Simulation summary

Q: What does r2SCAN+U give for Rb$_2$SrPuO$_4$ (space group P2/m, monoclinic)?
A: The sizes of spin moments (with spin-orbit coupling, Pu) is 3.39 μB.

Q: What does r²SCAN give for BaAgPuO$_5$ (space group C2/c, monoclinic)?
A: The sizes of spin moments (with spin-orbit coupling, Pu) is 1.00 μB.

Q: What does r2SCAN+rVV10 give for GaCm$_3$Br$_3$ (space group Pm-3m, cubic)?
A: The sizes of spin moments (with spin-orbit coupling, Cm) is 6.66 μB.

Q: What does r2SCAN+rVV10 give for FrYbTe$_2$ (space group R-3m, rhombohedral)?
A: The sizes of spin moments (with spin-orbit coupling, Yb) is 0.46 μB.

Task: estimate the r2SCAN+U+rVV10 result for TlHg$_2$MnCl$_8$ (space group P-1, triclinic).
Answer: sizes of spin moments (with spin-orbit coupling, Mn) 3.74 μB

Task: estimate the r²SCAN result for GdAu$_2$Zn$_3$ (space group P6/mmm, hexagonal).
Answer: sizes of spin moments (with spin-orbit coupling, Gd) 7.09 μB and net spin moment (with spin-orbit coupling) 7.34 μB per formula unit

Q: What does r²SCAN give for Ni$_6$PdPt$_2$ (space group P4$_2$/mnm, tetragonal)?
A: The sizes of spin moments (with spin-orbit coupling, Ni) is 0.88 μB, the sizes of spin moments (with spin-orbit coupling, Pd) is 0.24 μB, the sizes of spin moments (with spin-orbit coupling, Pt) is 0.35 μB and the net spin moment (with spin-orbit coupling) is 5.71 μB per formula unit.

Task: estimate the r2SCAN+U+rVV10 result for NaCuNpCl$_6$ (space group P-31c, trigonal).
Answer: sizes of spin moments (with spin-orbit coupling, Np) 2.73 μB and net spin moment (with spin-orbit coupling) 2.87 μB per formula unit

Task: estimate the r2SCAN+rVV10 result for MnGeTe3 (space group R-3).
Answer: sizes of spin moments (with spin-orbit coupling, Mn) 4.16 μB and net spin moment (with spin-orbit coupling) 4.02 μB per formula unit

Task: estimate the r2SCAN+rVV10 result for K$_3$USb$_3$Se$_8$ (space group R-3m, rhombohedral).
Answer: sizes of spin moments (with spin-orbit coupling, U) 1.83 μB

Task: estimate the r²SCAN result for HfMnRh$_2$ (space group P4/mmm, tetragonal).
Answer: sizes of spin moments (with spin-orbit coupling, Mn) 4.06 μB, sizes of spin moments (with spin-orbit coupling, Rh) 0.40 μB and net spin moment (with spin-orbit coupling) 4.77 μB per formula unit

Q: What does r²SCAN give for Ag2NpO4 (space group C2/m)?
A: The sizes of spin moments (with spin-orbit coupling, Np) is 0.85 μB.